{"compound": "α-quartz GeO2(0001) surface", "system": "9.5 Å film", "method": "PET-OMat-S (machine-learned potential)", "surface energy γ [J/m^2]": 0.5}
{"compound": "Al1 Au1 Te2(11-20) surface", "space_group": "P3m1", "system": "8.8 Å film", "method": "r²SCAN", "remark": "doubtful: it includes the strain energy of another functional's geometry", "surface energy γ [J/m^2]": -0.1}
{"compound": "Ge3Si2C", "space_group": "Imm2", "system": "(100) surface, 7.2 Å film", "method": "GGA-PBEsol", "surface energy γ [J/m^2]": 1.0}
{"compound": "P2 Si1 Zn1(11-20) surface", "space_group": "R3m", "system": "5.7 Å film", "method": "PET-OMat-S (machine-learned potential)", "surface energy γ [J/m^2]": 0.6}
{"compound": "Pd1 Pt1 Si2(100) surface", "space_group": "Pmn21", "system": "5.3 Å film", "method": "GGA-PBEsol", "surface energy γ [J/m^2]": 1.6}
{"compound": "CoFe", "space_group": "R-3m", "system": "(11-20) surface, 3.7 Å film", "method": "GGA-PBEsol", "surface energy γ [J/m^2]": 2.7}
{"compound": "N2 Sc1 Y1(100) surface", "space_group": "P4/nmm", "system": "5.0 Å film", "method": "PET-MAD-S 1.6+D3(BJ) (machine-learned potential)", "surface energy γ [J/m^2]": 3.1}
{"compound": "B2AsSb", "space_group": "R3m", "system": "(11-20) surface, 7.1 Å film", "method": "PET-OMat-S (machine-learned potential)", "surface energy γ [J/m^2]": 1.2}